{"compound": "rearranged form of α-cristobalite SiO2(101) with NH2", "system": "recoil ejection of NH2 from the surface, kick along the outward normal to the group NH2 as a whole, which has 1 N-Si bond to the surface and whose N lies 0.89 Å below the highest atom, 1.63 nm² cell at 0 K", "method": "HSE06 on r2SCAN geometries", "remark": "not checked against measurements", "frozen-fragment dissociation energy for loss of neutral NH2 [eV]": 5.24}
{"compound": "InGaZnO4 quenched into the amorphous state at 3 K ps⁻¹", "system": "Ga atom (bonded to 5 O; to 4 O without the defect; 3.60 Å from the defect) at an O vacancy holding one H (charge +1; as H on metal; the missing O was bonded to 2 In and 1 Zn; nearest metals Zn at 2.1 Å, In at 2.1 Å, In at 2.1 Å, Ga at 3.0 Å and Zn at 3.5 Å)", "method": "HSE06 on r2SCAN geometries", "remark": "such values missed their lab check; a learned potential made the glass", "C_Q (e²qQ/h) of ⁷¹Ga [MHz]": 19.3}
{"compound": "hydrogen-passivated Si(110) surface with one H per outermost Si atom", "system": "Si atom (in C3H9Si; bonded to 3 C, and to Si of the surface) of the adsorbed product of the step Si-H* + SiMe3(NMe2) → Si-SiMe3* + HNMe2, coverage 0.80 per nm²", "method": "r2SCAN ΔSCF on r2SCAN+rVV10 geometries", "remark": "its lab check passed, but had no case like this; the product may have lower forms", "Si 2p3/2 XPS binding energy referred to the vacuum level of the surface before adsorption and calibrated to a single measured peak [eV]": 104.56, "Si 2p3/2 chemical shift referenced to the substrate's own Si 2p3/2 line [eV]": 0.68, "Si 2p3/2 initial-state shift vs. the substrate line [eV]": -0.31, "screening component of the substrate-referenced silicon 2p3/2 binding-energy shift [eV]": 0.99}
{"compound": "the reaction CCHCHCHC* + O* → CCHCHCC* + OH* on Ru(10-15)", "method": "RPBE//rev-vdW-DF2", "activation energy Ea (reference: reactants adsorbed separately) [eV]": 1.85}
{"compound": "substrate-free HfO2 film 8 cation layers thick, cut parallel to the (110) plane of the monoclinic P21/c crystal", "system": "with 1 NH3 taken up on each face per 38 Å² cell", "method": "r2SCAN+rVV10", "remark": "not checked against measurements", "d_1,2 (cation layers numbered from the surface, mean of both surfaces) [angstrom]": 1.267, "d_2,3 (cation layers numbered from the surface, mean of both surfaces) [angstrom]": 2.247, "d_3,4 (cation layers numbered from the surface, mean of both surfaces) [angstrom]": 1.430, "d_4,5 (cation layers numbered from the surface, mean of both surfaces) [angstrom]": 2.161}
{"compound": "bare W(110)", "system": "N atom (in C8H23HfN4; bonded to 2 C and Hf) of reacted Hf(NMe2)4 (split into C8H23HfN4 (on W) and H (on W)), coverage 0.88 per nm²", "method": "r2SCAN on r2SCAN+rVV10 geometries", "remark": "other products may be lower; the hole is probably overscreened in this small cell; a charge-transfer final state, so the main line may lie higher", "q_Bader(N) with the core hole (hole charge included) [e]": -1.18, "change in adsorbate Bader electron population from the ground state to the core-hole state (overestimates electron transfer)": 0.73}
{"compound": "C in bcc Mo (at the Σ3 (110) twist GB)", "system": "interstitial, 1.19 solute atoms per nm²", "method": "r2SCAN + Landauer transport", "remark": "this method missed its lab check on pure metals' clean boundaries; may not be converged", "ΔRA relative to the clean boundary [fΩ m²]": 0.037, "RA product [fΩ m²]": 0.797, "average probability of electron reflection [%]": 48.0, "Landauer–Büttiker conductance per unit area [×10¹⁵ S/m²]": 0.6021}